Calculations on a (10-10)-oriented L11 NiCu surface (3.6 Å thick) with DFT-PBEsol yield a DOS within ~0.2 eV of E_F of 1.469 states/eV per atom.

With DFT-PBE, we obtain for a neutral native In interstitial (In(i)) in Y2Sc3InN6 [Cm] (24-atom simulation cell, with respect to the elemental phases) (remark: doubtful: it includes the strain energy of another functional's geometry) a formation energy E_f of 11.5 eV.